{"formula": "ordered Hf0.5Zr0.5O2", "sg": "Pc, No. 7", "case": "vacancy–W complex (Vac(O)–W(Hf)), polar orthorhombic phase, Hf and Zr in alternate (001) planes, charge 0, spin 1, on the O site with 2 Hf and 2 Zr at a mean 2.19 Å, about C1 symmetry, nucleus: Zr with 7 O at 2.04 to 2.29 Å, 3.46 Å from the atom with the most spin", "xc": "DD-PBE0 on HSE06 geometries", "site spin magnetisation (Voronoi-cell integration) [electrons]": 0.005}
{"formula": "the aqueous cleavage of the Zr-O bond of Zr(OH)3-OZr(OH)3 (a cluster model of ZrO2) by acetic acid", "case": "3 further explicit waters, etchant at 1 mol/L, a path on which the metal first binds the new group", "xc": "r2SCAN-D4/SMD//B3LYP-D4", "remark": "this method missed its lab check; includes the metal's uptake of water; the metal may hold too few waters; forms with a further bridge, which can be much lower, were left out", "G(reactant complex) − G(separated reactants) at 25 °C [kJ mol⁻¹]": -68.3, "first transition-state free energy with respect to infinitely separated reactants (zirconium–oxygen bond formation and hydrogen transfer, 25 °C) [kJ mol⁻¹]": -53.9, "Gibbs free energy of the first intermediate (bond intact, new non-water ligand on the metal) relative to the separated reactants at 25 °C [kJ mol⁻¹]": -110.4, "G(INT2) − G(separated reactants) at 25 °C (bond intact, new non-aqua ligand on the metal) [kJ mol⁻¹]": -79.7, "Gibbs free energy of TS3 (Zr-O bond cleavage) relative to the separated reactants at 25 °C [kJ mol⁻¹]": -67.2, "relative Gibbs energy of the post-reaction complex (25 °C, separated reactants as zero) [kJ mol⁻¹]": -73.6}
{"formula": "solid Ni(tmeda)(acac)2", "case": "molecular crystal, space group Pc, 2 formula units per primitive cell", "xc": "r2SCAN-D4//rev-vdW-DF2", "remark": "the same calculation in rev-vdW-DF2 missed its lab check on differences between like compounds; melting and decomposition are ignored; this method overstates metal-organics' vapor pressures, on average over tenfold", "log10 VP (Pa, 25 °C)": -0.3, "log10 VP (Pa, 50 °C)": 1.2, "log10 VP (Pa, 100 °C)": 3.5, "log10 VP (Pa, 150 °C)": 5.2, "T_sub at a vapor pressure of 1 Torr [K]": 342}
{"formula": "reaction AlH3(N(CH3)3)* → AlH2(N(CH3)3)* + H* on Al-terminated Al3Ta(110) precovered with 3.6 N(CH3)2 per nm²", "case": "in-plane cell area 1.4 nm²", "xc": "harmonic transition-state theory on r2SCAN+rVV10//rev-vdW-DF2", "remark": "the same calculation in rev-vdW-DF2 missed its lab check on clean surfaces' barriers; the layer rearranges into a higher form than its reference, and a lower one may exist; any barrier to entering the layer is left out; only an estimate, as no saddle converged; may be too fast, as any rise to the separated fragments isn't counted", "log10 γ (reaction probability per gas-phase collision with the surface, no blocking by the layer, 300 °C)": -0.1}
{"formula": "monoclinic gallium sesquioxide", "case": "O-site P (P(O)), O site with 3 Ga ligands, mean bond length 1.91 Å, net spin moment 1 μB when the charge is +2 and 0 μB when it is +1, metastable geometry at charge +1", "xc": "HSE", "remark": "one charge is never the lowest (negative U); the host also self-traps holes; such energies were too low in their lab check", "vertical optical emission energy, defect to valence band, charge +1 before capture [eV]": 0.99, "vertical absorption energy for exciting a valence band electron to the defect at charge +2 [eV]": 3.32}
{"formula": "β-Si3N4(0001) with 6.0 NH2/nm² and 6.0 NH/nm²", "case": "band of the Si-N stretch of NH2 bonded to Hf and Si (4 modes per cell) at the reacting site before the step N-H* + N-HfCl3* → (N)2HfCl2* + HCl (earlier: HfCl4 binds at N-H and loses Cl as HCl), in-plane cell area of 1.5 nm²", "xc": "rev-vdW-DF2", "remark": "not checked against measurements", "infrared intensity I_⊥ (per cell, field perpendicular to the surface plane) [km/mol]": 160}
{"formula": "GaAs(110) + 4.4 H/nm² (adsorbed on the bare surface)", "case": "reaction H(g) → H(surface), surface area of 1.35 nm² per cell", "xc": "rev-vdW-DF2//r2SCAN+rVV10", "remark": "r2SCAN+rVV10 missed its lab check on metals", "coverage-averaged reaction energy, 0 → this coverage [eV]": -2.49}
{"formula": "Ni(CH2CHCH2)(ads) → Ni(CH2CHCH)(ads) + H(ads) on Al-terminated Ni2Al3(10-11)", "xc": "RPBE//rev-vdW-DF2", "remark": "this method puts whole depositions too far uphill", "Δ_rE for separately adsorbed species [eV]": 0.15}
{"formula": "amorphous InGaZnO4", "case": "O atom (bonded to 2 Ga and 1 Zn; 2.92 Å from the defect) at an O vacancy (charge +2; the missing O was bonded to 1 In, 1 Ga and 2 Zn; nearest metals Zn at 2.2 Å, Zn at 2.4 Å, Ga at 2.5 Å, In at 2.6 Å and Ga at 3.5 Å)", "xc": "r²SCAN", "remark": "such values missed their lab check; a learned potential made the glass", "¹⁷O quadrupolar coupling constant C_Q [MHz]": 5.73, "η (EFG)": 0.55}
{"formula": "Si2CN4 (silicon carbodiimide nitride)", "sg": "Aea2, No. 41", "case": "Pd interstitial defect (Pd(i)), Δμ_i = 0 for all elements, relative to the elemental phases", "xc": "HSE", "remark": "a lower state may be missing; a hybrid suits this metal reservoir poorly; not checked against measurements", "defect formation energy E^f for a mid-gap Fermi level [eV]": 2.23, "most stable charge state with the Fermi level at midgap [e]": 0.00, "formation energy E_f of the defect with charge +2 for a Fermi level at the top of the valence band [eV]": -1.03, "formation energy E_f of the defect with charge +1 for a Fermi level at the top of the valence band [eV]": -0.15, "formation energy E_f of the defect with charge 0 for a Fermi level at the top of the valence band [eV]": 2.23, "formation energy E_f of the defect with charge -1 for a Fermi level at the top of the valence band [eV]": 6.48}
{"formula": "Ga substituting for As near the interface of Al2O3 on In0.5Ga0.5As(110)", "case": "0.7 Å into the In0.5Ga0.5As from interface 1, the upper (110) face of In0.5Ga0.5As against Al2O3, at a site bonded to 1 Al + 2 Ga + 1 In", "xc": "TASK", "remark": "one site in one model; includes a wider rearrangement of the stack; the same calculation in HSE06 missed its lab check", "effective electron correlation energy, U_eff, of the defect in charge state +1 [eV]": 0.23}
{"formula": "pristine (100) face of TiN", "case": "ordered monolayer of the alkyne C20H38 (R-C≡CH → RCC* + ½ H2, R = octadecyl), grafting density 4.48 molecules/nm², 2 per simulation cell", "xc": "optB88-vdW on rev-vdW-DF2 geometries", "remark": "not checked against measurements; noisy by about 0.05 eV", "work function of the bare surface [eV]": 3.19}
{"formula": "HfO2/SiO2 on Si(001) (model 2)", "case": "Si dangling bond (backed by two Si and one O) with added F (charge 0; 0.1 Å into the amorphous SiO2 from the Si/SiO2 interface at the channel's upper face; nearest its centre are F at 0.8 Å, Si at 0.8 Å and O at 2.0 Å) in a stack", "xc": "PBEsol on HSE06 geometries", "remark": "atoms' shifts narrowly missed their lab check; one small model of the interface", "change in initial-state Si 2p binding energy caused by the defect at one atom 0.8 Å from its centre [eV]": 0.62, "change in initial-state O 1s binding energy caused by the defect at one atom 2.0 Å from its centre [eV]": 0.11, "average initial-state Si 2p BE shift due to the defect for 2 atoms 2.7 Å from its center [eV]": 0.00, "change in initial-state O 1s binding energy caused by the defect at one atom 3.6 Å from its centre [eV]": 0.00, "change in initial-state Si 2p binding energy caused by the defect at one atom 3.6 Å from its centre [eV]": 0.06, "change in initial-state Si 2p binding energy caused by the defect at one atom 3.8 Å from its centre [eV]": 0.02}
{"formula": "As2Se3", "sg": "C2/m", "case": "Pb on As's site, on the 4i site with 3 Se neighbours at a mean 2.47 Å, with the pure elements as reservoirs", "xc": "HSE", "remark": "not checked against measurements", "defect formation energy E^f for a mid-gap Fermi level [eV]": -0.77, "most stable charge state with the Fermi level at midgap [e]": -1, "formation energy E_f of the defect with charge -1 for a Fermi level at the top of the valence band [eV]": -0.25}
{"formula": "8-formula-unit BaZrO3 perovskite supercell with 1 Ta substituted for Zr and 1 N for O", "case": "minimum-energy configuration among those sampled, fully optimized, P4 symmetry, a ≤ b ≤ c in pseudocubic notation, monodomain, clamped-cell response at 0 K", "xc": "r2SCAN+rVV10 with PBEsol's Born charges and ε∞", "remark": "this method missed its lab check; its symmetry isn't settled", "directionally averaged static relative permittivity ε_r": 53.1, "static κ along the a axis": 54.8, "static ε_r along b": 54.8, "static k value in the c direction": 49.6}
{"formula": "Ru(0001) surface with a 1/4 ML p(2×2) oxygen adlayer in hcp hollow sites", "case": "C atom (in CH3O; bonded to 3 H and O) of the adsorbed product of the step MeOH → OMe* + H* (MeOH dissociates at a bond to H), at a coverage of 0.99/nm²", "xc": "r2SCAN on r2SCAN+rVV10 geometries", "remark": "the product may have lower forms", "ground-state partial charge on C from Bader analysis [e]": 0.49, "C Bader charge (core-hole state, incl. hole charge) [e]": -0.62, "adsorbate's uptake of Bader electrons in response to core ionisation (overstates the charge transfer)": 0.45}
{"formula": "pristine (110) facet of Mo", "case": "ordered monolayer of the phosphonic acid C7H9O3P (R-PO(OH)2 → RPO3H* + ½ H2, R = benzyl), grafting density 3.58 molecules/nm², 1 per simulation cell", "xc": "BEEF-vdW on rev-vdW-DF2 geometries", "remark": "this kind of calculation missed its lab check; such changes were mostly too negative", "work function shift ΔΦ on coating [eV]": -2.04}
{"formula": "theta-Al2O3", "sg": "C2/m", "case": "Y migration by the vacancy mechanism, path: the lowest for long-range travel along one line, on Al's site, paired with a vacancy of Al, charge -3", "xc": "r²SCAN", "remark": "a rival form or path lies close; not checked against measurements", "migration barrier at a hydrostatic volumetric strain of -1.5% [eV]": 3.154, "migration barrier at a hydrostatic volumetric strain of +1.5% [eV]": 3.052, "hopping barrier for (001) biaxial strain of -2% [eV]": 3.291, "hopping barrier for (001) biaxial strain of +2% [eV]": 3.054, "migration energy at -1% strain under uniaxial stress along [100] [eV]": 2.860, "migration energy at +1% strain under uniaxial stress along [100] [eV]": 3.347}
{"formula": "reaction HfHCpN* → HfH(Cp)* + N* on Hf/N-terminated HfN(100)", "xc": "harmonic transition-state theory on optB88-vdW//rev-vdW-DF2", "remark": "the same calculation in rev-vdW-DF2 missed its lab check on barriers", "log10 k_f(200 °C) in s⁻¹": -16.7, "log10 k_f(300 °C) in s⁻¹": -11.5, "log10 k_f(400 °C) in s⁻¹": -7.9, "log10 of the reverse rate constant in s⁻¹ at 300 °C, per site at unit coverages": 10.0}
{"formula": "GaN(10-10) + 12.2 Cl/nm² (adsorbed on the bare surface)", "case": "reaction 1/2 Cl2(g) → Cl(surface), surface area of 0.99 nm² per cell", "xc": "RPA@PBEsol//r2SCAN+rVV10", "remark": "not checked against measurements; a rebuilt layer, which a real surface needn't reach", "coverage-averaged reaction energy, 0 → this coverage [eV]": -1.30}
{"formula": "initially bare Ta(110), after adsorbing 4.3 Cl per nm²", "case": "reaction 1/2 Cl2(g) → Cl(surface), 0.92 nm² cell", "xc": "r2SCAN+rVV10", "remark": "this method missed its lab check", "coverage-averaged reaction energy, 0 → this coverage [eV]": -3.72, "mean reaction energy between 3.3 nm⁻² and this coverage [eV]": -3.47}
{"formula": "single Ni adatom on clean InP(110)", "xc": "transition-state theory on HSE06//r2SCAN+rVV10 with r2SCAN+rVV10's prefactor", "remark": "the same calculation in r2SCAN+rVV10 missed its lab check on barriers; the adatom is metastable, as it's lower once it enters or rearranges the surface; it lies within the top layers, so is no ordinary adatom", "per-path rate constant for hopping in the direction with the second-lowest barrier at 25 °C [s⁻¹]": 2e-06, "per-path rate constant for hopping in the direction with the second-lowest barrier at 100 °C [s⁻¹]": 0.0085, "per-path rate constant for hopping in the direction with the second-lowest barrier at 250 °C [s⁻¹]": 120, "per-path rate constant for hopping in the direction with the second-lowest barrier at 400 °C [s⁻¹]": 23000}
{"formula": "hydroxylated wurtzite ZnO(0001) with a bridging OH density of 5.6 × 10¹⁴ cm⁻²", "case": "surface Zn atom (bonded to H and 3 O; 1.2 Å below the adsorbate-free surface's top heavy atom) beside reacted trisilylamine (split into H8NSi3 (on O and Zn) and H (on Zn)), at a coverage of 0.92/nm²", "xc": "r2SCAN ΔSCF on r2SCAN+rVV10 geometries", "remark": "its lab check passed, but had no case like this; the slab has an unscreened polarization field; the slab's own field lowers the top's lines by roughly 0.2 eV against the substrate's; other products may be lower", "Zn 2p3/2 relative binding energy (substrate line set to zero) [eV]": 0.00, "initial-state part of BE(Zn 2p3/2) − BE(substrate Zn 2p3/2) [eV]": 0.23}
{"formula": "ordered Ga0.25Al0.75P", "sg": "P-43m, No. 215", "case": "P-site Sn (Sn(P)), chemically ordered alloy", "xc": "DD-RSH-CAM", "remark": "this method missed its lab check", "transition level ε(0/+1) measured from the VBM [eV]": 0.64, "transition level ε(0/+1) measured down from the CBM [eV]": 1.82, "transition level ε(-1/0) measured from the VBM [eV]": 1.18, "transition level ε(-1/0) measured down from the CBM [eV]": 1.29}
{"formula": "non-crystalline SiO2 with 1 mol of OH per 6 mol of Si (simulation cell Si36O75H6)", "case": "reaction Si-O + HBr → Si-Br + H-O of one molecule with one Si-O bond, attack on Si bonded to 4 O, cleaving one typical 1.61 Å bond to O that bridges 2 Si at 156°", "xc": "r2SCAN+rVV10", "remark": "barely checked against measurements; the glass is a bond-switching model; probably about 0.2 eV too low, to judge by coupled cluster on molecules", "energy of the activated complex relative to the free gas and the bare glass [eV]": 1.96, "transition-state energy above the molecule's lowest state beside the bond [eV]": 2.05}
{"formula": "chlorine substituting for oxygen in amorphous gallium zinc oxide with Ga:Zn = 1:1", "case": "O site, originally CN = 3 with r(O–Ga) = 1.86, 1.87 Å and r(O–Zn) = 1.93 Å", "xc": "r²SCAN", "remark": "a learned potential made the glass; not checked against measurements; one site in one model; in a larger cell the conduction band may take its electrons; the ion has left its site, so it's more like an interstitial near a neutral vacancy", "transition level ε(-1/+1) measured down from the CBM [eV]": -0.54}
{"formula": "Ruddlesden-Popper form of Ca5Zr4O13", "case": "stress-free, space group Cmc21", "xc": "r2SCAN+rVV10", "remark": "not checked against measurements", "normalized projection of the VBM onto O atoms": 0.94, "normalised weight w_Zr at the conduction band edge": 0.84, "normalised weight w_Ca at the conduction band edge": 0.08, "normalised weight w_O at the conduction band edge": 0.08}
{"formula": "bilayer of α-In2Se3-type In2S3 (fourfold side up) on α-In2Se3-type In2S3 (fourfold side down) in AbBcA AcBbA stacking", "case": "ε_xx = ε_yy = -4%, atomic planes listed from the bottom, A/B/C for anions and a/b/c for cations", "xc": "r2SCAN+rVV10", "remark": "not checked against measurements; a layer's own planes slip at some shifts, so it may keep its form only by symmetry", "E − E(AbBcA BaCcB) [meV per unit cell]": 76.23, "vertical distance between the nearest atomic planes of adjacent layers [Å]": 3.723}
{"formula": "amorphous In-Zn oxide (In:Zn = 1:1)", "case": "Zn atom (bonded to 4 O at 1.87 to 2.11 Å), defect-free, quenched sample 5", "xc": "HSE06 on r2SCAN geometries", "remark": "such values missed their lab check; a learned potential made the glass", "C_Q(⁶⁷Zn) [MHz]": 31.8}
{"formula": "rutile magnesium difluoride", "sg": "P42/mnm, No. 136", "case": "Fe interstitial defect (Fe(i))", "xc": "HSE", "remark": "a lower state may be missing; this method missed its lab check on levels", "zero-phonon transition energy for hole capture by the q = +1 defect [eV]": 6.08, "relaxation energy E_rel (hole capture, initial charge +1) [eV]": 2.13, "peak photon energy emitted if hole capture by the +1 charge state is radiative [eV]": 3.95, "FWHM at 300 K of the luminescence from hole capture by a centre of charge +1 [eV]": 0.93}
{"formula": "α-cristobalite SiO2(101) with 4.9 single silanols per nm²", "case": "band of the O-H stretch of hydrogen-bonded OH bonded to Si (2 modes per cell) at the reacting site before the step B-O-H* + HfCl4 → B-O-HfCl3* + HCl (earlier: BCl3 binds at O-H and loses Cl as HCl, then H2O replaces the grafted group's Cl with OH, releasing HCl (twice)), 1.6 nm² cell", "xc": "GGA-PBEsol", "mean length of the bonds involved in the stretch [Å]": 0.989}
{"formula": "ordered ZnSe0.25S0.75", "sg": "P-43m, No. 215", "case": "Zn-site C (C(Zn)), chemically ordered alloy", "xc": "HSE", "r_min(C–S), charge state q = -2 [Å]": 1.64, "carbon displacement from the lattice site in the -2 charge state [Å]": 2.73}